Within r2SCAN, Rb₂CaCl₂I₂ (I4/mmm, no. 139) (pressurized to 6 GPa) (remark: without LO-TO splitting) is found to have a highest zone-center phonon frequency of 404 cm⁻¹.

half-Heusler HfPtGe (F-43m) (+1.2% uniaxial strain along [001]) was studied in HSE06 (remark: without LO-TO splitting), where its highest zone-center phonon frequency equals 186 cm⁻¹.

Within r2SCAN, L12 Pt₃Al (uniaxially strained by -1.5% along [111]) (remark: without LO-TO splitting) is found to have a highest zone-center phonon frequency of 223 cm⁻¹.

InGa₄P₃Sb₂ (R3m, no. 160) (+3% equibiaxial strain in (0001)) was studied in PBEsol (remark: doubtful: differences from other cells or methods may come from unequal k-meshes, smearings or other settings; without LO-TO splitting), where its highest zone-center phonon frequency equals 347 cm⁻¹.

Within rVV10, FeSi-type RuSi (P213) (-3% uniaxial strain along [001]) (remark: without LO-TO splitting) is found to have a highest zone-center phonon frequency of 433 cm⁻¹.

Within HSE06, LaAgOSe (P4/nmm, no. 129) (uniaxially strained by +1% along [001]) (remark: without LO-TO splitting) is found to have a highest zone-center phonon frequency of 442 cm⁻¹.

Within r2SCAN, Li3VSe2Te2 (Cmm2) (remark: without LO-TO splitting) is found to have a highest zone-center phonon frequency of 422 cm⁻¹.

FeMn4Ge3 (P4/mmm) was studied in PBEsol (remark: without LO-TO splitting), where its highest zone-center phonon frequency equals 276 cm⁻¹.

GeIrF₆ (R-3, no. 148) was studied in PBEsol (remark: without LO-TO splitting), where its highest zone-center phonon frequency equals 501 cm⁻¹.

Au₂Ga₂Se₃S (Pm, no. 6) was studied in HSE06+D3 (remark: without LO-TO splitting), where its highest zone-center phonon frequency equals 364 cm⁻¹.

Within r2SCAN+D3(BJ), SbAlSe3 (R3m) (remark: without LO-TO splitting) is found to have a highest zone-center phonon frequency of 330 cm⁻¹.

Mn₃N (P-6m2, no. 187) was studied in PET-OMat-S (machine-learned potential) (remark: without LO-TO splitting), where its highest zone-center phonon frequency equals 575 cm⁻¹.

YGa (Cmcm, no. 63) was studied in SevenNet-0 (machine-learned potential) (remark: without LO-TO splitting), where its highest zone-center phonon frequency equals 182 cm⁻¹.

Within r2SCAN, SrCu₂SiSe₄ (I-42m, no. 121) (in the CaCu₂SiSe₄ lattice) (remark: without LO-TO splitting) is found to have a highest zone-center phonon frequency of 433 cm⁻¹.

MgSnO3 (P21/m) (+3% biaxial strain in the (001) plane, other dimensions held) was studied in rVV10 (remark: without LO-TO splitting), where its highest zone-center phonon frequency equals 673 cm⁻¹.

NbAuAl₂ (P4/mmm, no. 123) ((100) plane strained biaxially by +2%, remaining dimensions unchanged) was studied in PBEsol (remark: without LO-TO splitting), where its highest zone-center phonon frequency equals 311 cm⁻¹.